Computed values

Li2PtO3 (C2/m) by DFT (r2SCAN) → shortest center-to-vertex distance in the Pt coordination polyhedron 2.026 Å, longest center-to-vertex distance in the Pt coordination polyhedron 2.035 Å
AsNbP (P4/nmm) by DFT (r2SCAN) → e-ph resistivity at 300 K (I ∥ ab) 39.33 μΩ cm, phonon resistivity ρ_ph parallel to c at T = 300 K 76.85 μΩ cm, electron-phonon coupling parameter 0.845, electron MFP at 300 K 3.091 nm
La₄Ni₃PtSi₄ (C2) by DFT (r2SCAN) → volume per atom 20.9 A^3/atom
Cd2ZnSTe2 (Imm2) by DFT (r2SCAN) (remark: without LO-TO splitting) → highest phonon wavenumber at q = 0 (without LO–TO splitting) 245 cm-1
O₁₁Sc₂Si₄ (P1̄), with the lattice vectors of Al₂Si₄O₁₁ by sX-LDA → calculated minimum direct band gap 5.799 eV
ordered Hf₀.₅Zr₀.₂₅Ti₀.₂₅N (Pmm2) by PBEsol+DMFT → calculated bandgap energy 0.00 eV
ordered WS₀.₅Te₀.₂₅Se₁.₂₅ (Cm) by rVV10 (remark: doubtful: it relaxed to a cell whose proportions differ from the given one's by over 8%) → hole conductivity effective mass (directional harmonic mean) 0.901 m0, Hill shear modulus 33.88 GPa, polycrystalline Young's modulus (Hill) 83.27 GPa, maximum zone-centre vibrational frequency of the computational cell 388.5 cm-1, mixing energy relative to W₂STe₃ and W₂SSe₃ in the P3m1 structure 7.561 meV/atom, Poisson's ratio (Voigt–Reuss–Hill average) 0.229
Co₂Ge₂Hf (I4/mmm) by DFT (r2SCAN) → electronic density of states near the Fermi level (within about 0.4 eV) 0.592 states/eV per atom, maximum zone-centre vibrational frequency of the computational cell 350.2 cm-1